| Formula | System | Functional | Remark | ¹⁷O NMR quadrupolar coupling parameter C_Q [MHz] | η$_Q$ |
|---|---|---|---|---|---|
| InGaZnO$_4$ with an amorphous structure | O atom (bonded to 1 Ga and 3 Zn; 2.99 Å from the defect) at interstitial H (charge +1; as a hydroxyl; nearest metals Zn at 2.3 Å, Zn at 2.3 Å, Zn at 2.6 Å, Zn at 2.6 Å and In at 2.8 Å) | r2SCAN | such values missed their lab check; a learned potential made the glass | 1.81 | 0.44 |